Calculated properties

* Cd3PbSe2Te2 (space group Cm), Sb substitutional on Se (Sb_Se) (4-fold site), 1 out of 8: r2SCAN+rVV10 calculated gap between filled and empty levels 0.000 eV
* CdHgSeTe (space group Cm), Ag substituting for Cd (site 3 of 3), 11.1% Ag: r²SCAN calculated gap between filled and empty levels 0.000 eV
* stannite-type ZnCu2GeSe4, Si substitutional on Zn (Si_Zn), 1 out of 4: r²SCAN calculated gap between filled and empty levels 0.000 eV
* GaIn6As2Sb5 (space group Cm), neutral Sb vacancy (V_Sb) (site 5 of 5), simulation box of 42 atoms: GGA-PBEsol calculated gap between filled and empty levels 0.000 eV
* α-PbO2 (space group Pbcn), Ga substitutional on Pb (Ga_Pb), 1 out of 8: r²SCAN calculated gap between filled and empty levels 0.000 eV
* Ag2ZnSnS4 (space group I-42m), Pt substituting for Sn, 1 in 4: r²SCAN calculated gap between filled and empty levels 0.000 eV
* cubic Gd2O3, Hf substitutional on Gd (Hf_Gd) (site 1 of 2), 1 out of 16: DD-PBE0 calculated gap between filled and empty levels 0.000 eV
* SrAg2SiTe4 (space group I222): optB88-vdW calculated gap between filled and empty levels 0.000 eV